Computed values

AlCpI2 adsorbed on Al-terminated θ-CuAl2(001) / rev-vdW-DF2 (remark: an adsorbate has partly split) / shortest Al_ads–Al_surf distance 2.58 Å / smallest bond length between I of the adsorbate and Al of the surface 2.70 Å / longest Al-C bond length in the adsorbate 2.48 Å / max. C-C bond length (adsorbate) 1.44 Å / longest Al-I bond length in the adsorbate 3.12 Å